Simulation summary

B3LYP predicts that In<sub>2</sub>C<sub>3</sub>N<sub>6</sub> (C2/m, #12) (+3% strain along the [100] axis, no transverse cell relaxation) has a calculated bandgap energy of 2.50 eV.
WC gives Ti<sub>2</sub>ZrNi<sub>4</sub>Sb<sub>4</sub> (I-42m, #121) (+1.5% shear deformation between [100] and [001]) a calculated bandgap energy of 0.70 eV.
HSE06 predicts that YRuCu (Imma, #74) (ε<sub>biax</sub> = -1% in the (001) plane) has a calculated bandgap energy of 0.00 eV.
r²SCAN+SOC gives Hf<sub>4</sub>AuGeC<sub>2</sub> (P-6m2, #187) a calculated bandgap energy of 0.00 eV.
HSE06 gives MgTiAuAg (F-43m, #216) a calculated bandgap energy of 0.00 eV.
GW (G₀W₀@HSE06) predicts that ScAlO<sub>3</sub> (Pmc2<sub>1</sub>, #26) has a calculated bandgap energy of 6.54 eV.
GGA-PBEsol gives half-Heusler MgPdSb a calculated bandgap energy of 0.00 eV.
r²SCAN gives MgY<sub>2</sub>GeO<sub>6</sub> (R-3, #148) a calculated bandgap energy of 5.78 eV.
HSEsol predicts that TaNbMo<sub>2</sub>C<sub>2</sub> (P3m1, #156) has a calculated bandgap energy of 0.00 eV.
mBJ predicts that Au<sub>2</sub>AsPO<sub>8</sub> (C2, #5) ([010] axis strained uniaxially by +3.6%) has a calculated bandgap energy of 2.95 eV.
SCAN0 predicts that SnGe<sub>3</sub>O<sub>6</sub> (R3, #146) (0.5 GPa) has a calculated bandgap energy of 4.79 eV.
HSE06 gives Ga<sub>2</sub>AsBi (I-42d, #122) a calculated bandgap energy of 0.00 eV.
HSE06 predicts that LaSbO<sub>4</sub> (I4<sub>1</sub>/a, #88) has a calculated bandgap energy of 4.59 eV.
r²SCAN+SOC predicts that ZrTiTa<sub>2</sub>Mo<sub>6</sub> (Amm2, #38) has a calculated bandgap energy of 0.00 eV.
HSE06 gives CsAgI<sub>2</sub> (P4/nmm, #129) a calculated bandgap energy of 2.39 eV.
GW (G₀W₀@HSE06) gives Mg<sub>2</sub>Zn<sub>2</sub>S<sub>3</sub>Te (P3m1, #156) a calculated bandgap energy of 1.89 eV.